Computed values

An O atom (bonded to 1 In, 1 Ga and 2 Zn; 3.46 Å from the defect) at an O vacancy holding one H (charge -1; as H on metal; the missing O was bonded to 2 In, 1 Ga and 1 Zn; nearest metals In at 1.6 Å, In at 2.0 Å, Zn at 2.2 Å, Ga at 3.3 Å and Ga at 3.4 Å) in non-crystalline InGaZnO4 was studied in r2SCAN (remark: not checked against measurements; a learned potential made the glass; metals trap two of the electrons, and in HSE06 such forms are almost never as stable as charge +1; without the cell's charged background, about 0.2 eV higher per unit of positive charge; with the core hole its sign may differ), where its initial-state O 1s core-level binding energy shift relative to the O average in the defect-free film equals 0.00 eV and its O 1s binding energy shift in the initial-state approximation, relative to the same atom without the defect equals -0.04 eV.